First-principles data

DD-r2SCAN gives gold substituting for hafnium in monoclinic HfO2 in P21/c (net spin 1 μB at charge 0 and 0 μB at charge -1) (remark: one charge is never the lowest (negative U); such values missed their lab check) a vertical luminescence energy for conduction-band electron capture, initial defect charge 0 of 3.46 eV and a vertical excitation energy from the defect level to the CBM, initial charge state -1 of 6.26 eV.

transition-state theory on r2SCAN+rVV10 (no better than guessing on published processes) gives the initial uptake of HfCl4 with no inhibitor on bare Cu(111) vs. a-InGaZnO4 (6.9 OH/nm²) (precursor at 10 Pa) (remark: this method missed its lab check on sticking probabilities; first steps on ideal surfaces, not a film's selectivity; one patch of a glass that a learned potential made; the limits are for a further step that takes 1 s or no time; the slab has a lower form; this approach missed its lab check on selectivity; uptake on InGaZnO4 may be too high) a lower estimate of log10 of the relative uptake rate, Cu(111) vs. InGaZnO4, at T = 150 °C of -3.0, a lower estimate of log10 of the relative uptake rate, Cu(111) vs. InGaZnO4, at T = 250 °C of -5.5, a lower estimate of log10 of the relative uptake rate, Cu(111) vs. InGaZnO4, at T = 350 °C of -7.2, a log10(uptake rate on Cu(111) / uptake rate on InGaZnO4) at 150 °C, upper limit of 0.0, a log10(uptake rate on Cu(111) / uptake rate on InGaZnO4) at 250 °C, upper limit of 0.0 and a log10(uptake rate on Cu(111) / uptake rate on InGaZnO4) at 350 °C, upper limit of 0.0.

r2SCAN+rVV10//rev-vdW-DF2 predicts that the elementary step SiCl2CH3* → CH3* + SiCl2* on Si-terminated IrSi(011) (b < a < c setting) (remark: the same calculation in rev-vdW-DF2 missed its lab check) has a barrier height from the adsorbed reactant to the transition state of 0.93 eV.

r²SCAN gives an O atom (bonded to 4 In; 3.27 Å from the defect) at an O vacancy (charge 0; the missing O was bonded to 4 In; nearest metals In at 1.9 Å, In at 2.1 Å, In at 2.3 Å, In at 2.3 Å and In at 3.4 Å) in amorphous In-Ga-Zn-O (In:Ga:Zn = 10:1:1) (remark: not checked against measurements; a learned potential made the glass; with the core hole its sign may differ) an initial-state contribution to the O 1s binding energy shift from the average over O atoms in the defect-free film of 0.37 eV and an initial-state O 1s core-level binding energy shift relative to the same atom in the defect-free structure of 0.09 eV.

ωB97M-V//ωB97X-D3(BJ) gives the reactant complex of the gas-phase ligand exchange RhCl3 + Al(C2H5)3 → Rh(C2H5)Cl2 + Al(C2H5)2Cl (singlet) (remark: not checked against measurements; a ground state's spin is unsure) an enthalpy relative to the separated reactants at 298 K of -124.2 kJ/mol.

RPBE//rev-vdW-DF2 gives the reaction Ru(PF3)4* → Ru(PF3)3* + PF3* on Ru(0001) (remark: this method puts whole depositions too far uphill) a ΔE_rxn (species adsorbed separately) of -1.86 eV.

optB88-vdW//r2SCAN+rVV10 gives the reaction NH2* + BuSH → SBu* + NH3 (BuSH = butanethiol) on alpha-cristobalite SiO2(101) with 4.9 surface NH2 sites/nm² (1.63 nm² cell) (remark: not checked against measurements; the slab has a lower form; the surface is metastable, as it has a lower form) an energy of the separated products relative to the separated reactants of -0.10 eV.

transition-state theory on rev-vdW-DF2//r2SCAN+rVV10 predicts that tricarbonyl(trimethylenemethane)ruthenium adsorbed on a full inhibitor layer of 3-hexyne (bound by hexyne → C6H9* + H*; 2.6 per nm²), less one molecule per cell, on clean C54-TiSi2(001) surface (1.57 nm² cell, gas at 10 Pa) (remark: not checked against measurements; the slab has a lower form; with estimated vibrations) has a log10 θeq of the intact molecule at 250 °C, neglecting reactions of -6.7.

detailed balance with unit sticking on optB88-vdW//rev-vdW-DF2 predicts that adsorbed AlH(CH3)I on the Al-terminated γ-TiAl(110) surface (remark: the same calculation in rev-vdW-DF2 missed its lab check on binding energies; some starts fell apart, so it may be short-lived) has a desorption rate constant at 200 °C, log10(k/s⁻¹) of -1.5, a desorption rate constant at 300 °C, log10(k/s⁻¹) of 1.8 and a desorption rate constant at 400 °C, log10(k/s⁻¹) of 4.1.

B2GP-PLYP-D3(BJ)//ωB97X-D3(BJ) gives the gas-phase dissociative ionization e⁻ + TiMeCl2 → TiCl2 + CH3⁺ + 2 e⁻ (remark: not checked against measurements) a thermochemical threshold at 0 K of 12.23 eV.

ωB97M-V//r2SCAN+rVV10 predicts that the ligand transfer Cl* + H(Me2amd) → Me2amd* + HCl (Me2amd = N,N'-dimethylacetamidinate), which hands Me2amd to a top Zn atom (originally bonded to 4 Cl) on delta-ZnCl2 (100) (1.82 nm² cell) (remark: not checked against measurements) has a reactant adsorption energy before reaction (negative means binding) of -1.17 eV and a reaction energy with the surface in its lowest-energy configuration found, separated reactants to separated products of 0.25 eV.

PBE0-D3(BJ)/SMD//B3LYP-D4 gives the reaction of HBr with Ga(OH)2(AsH2)(H2O) in water to give AsH3 and GaBr(OH)2(H2O) (undissociated molecules at 1 mol/L in pure water, no explicit solvent) (remark: checked against only a few measurements) a reaction free energy at 25 °C of -71.7 kJ/mol.

PBE0-D3(BJ)//ωB97X-D3(BJ) gives the gas-phase dissociative electron attachment e⁻ + SnH2(iPr) → SnH2 + iPr⁻ (remark: not checked against measurements) a thermochemical threshold at 0 K of 1.80 eV.

r2SCAN-D4//ωB97X-D3(BJ) gives the gas-phase ion-pair formation e⁻ + Ru(allyl)I → RuI⁻ + allyl⁺ + e⁻ (remark: not checked against measurements) a thermochemical threshold at 0 K of 9.86 eV.

HSE06 on r2SCAN geometries predicts that an O atom (bonded to 3 Ga at 1.83 to 2.15 Å) in amorphous In-Ga-Zn-O (In:Ga:Zn = 1:4:1) (defect-free, quenched sample 2) (remark: such values missed their lab check; a learned potential made the glass) has a nuclear quadrupole coupling constant C_Q of ¹⁷O of 4.69 MHz.

r2SCAN+rVV10 predicts that the reaction Ru(tmm)(CO)3 → Ru(tmm)(CO)2* + CO (Ru(tmm)(CO)3 = tricarbonyl(trimethylenemethane)ruthenium) on amorphous RuO2 film on Ru(0001) bearing 3.8 OH/nm² (model of the native oxide on Ru) (1.57 nm² cell) (remark: not checked against measurements; one patch of a glass that a learned potential made; other bonds change too) has an energy of the separated products relative to the separated reactants of 0.33 eV.